r2SCAN+D4 predicts that BeBaPH (11-20) in P3m1, trigonal (6.0 Å film) has an electron affinity of 2.4 eV. GGA-PBEsol gives TlAcSe2 (11-20) in R-3m, rhombohedral (11.3 Å film) an electron affinity of 2.8 eV. GGA-PBEsol gives ReNaO4 (001) in I4_1/a, tetragonal (8.7 Å film) an electron affinity of 4.5 eV. HSE gives a (100) film of InAl2P2As (about 8 Å thick (on the ordered crystal's own axes)) an electron affinity of 4.0 eV. GGA-PBEsol predicts that AlLaO3 (010) in C2/c, monoclinic (9.8 Å film) has an electron affinity of 2.4 eV. r²SCAN predicts that the (010) surface of Mg2CdS2Se in Cmc21 (7.1 Å film) has an electron affinity of 3.4 eV. r²SCAN gives Zn2BeSeTe2 (11-20) in P3m1, trigonal (6.1 Å film) an electron affinity of 3.7 eV. HISS gives ordered GaAs0.5Sb0.5 (100) in Pmn2_1, orthorhombic (8.3 Å film) an electron affinity of 3.8 eV.